[DFT-r2SCAN] Ti4ScN6 (Cmcm, orthorhombic): volume = 10 Å^3/atom
[DFT-r2SCAN] RuZr5Ba24O36 (P-3, trigonal): bulk elastic modulus = 84 GPa
[r2SCAN+rVV10] CdAlBiTe (R3m), (11-20) surface: surface energy per unit area = 0.5 J/m²
[DFT-r2SCAN] Hf2Ta3Si4 (P41212): ΔHf = -0.8 eV atom⁻¹
[DFT-HSE06] RhCr12Ba17S36 (P1, triclinic): volume = 24 Å^3/atom
[DFT-r2SCAN] cubic TaC: net magnetization = 0.0 μB/atom
[DFT-r2SCAN] (211)-oriented Al4W11 surface (P-1, triclinic): work function φ = 4.9 eV
[DFT-HSE06] Pb2LuTaO6 (Fm-3m): computed band gap = 3.5 eV
[DFT-r2SCAN] KCa(CO3)F (P-6m2), (10-10) surface: surface energy per unit area = 0.5 J/m²
[DFT-HSE06] AlCs2HF4 (P4/mmm, tetragonal): computed band gap = 5.6 eV
[r2SCAN+rVV10] MnGe2Te4 (R-3m, rhombohedral): maximum local moment m_max = 3.92 Bohr magnetons, saturation magnetisation μ_0M_s = 0.00 T, absolute value of the spin polarization at EF = 0.00 %, energetic preference for ferromagnetism over the lowest-lying alternative ordering = -11 meV per magnetic atom
[DFT-r2SCAN] Ti4N3 (Pm-3m, cubic): theoretical density = 5.17 g/cm^3, decomposition energy ΔEd (compound minus competing phases) = 108 meV per atom, cohesive energy per atom = 6.39 eV atom⁻¹, electronic density of states at the Fermi level N(EF) = 0.61 per eV per atom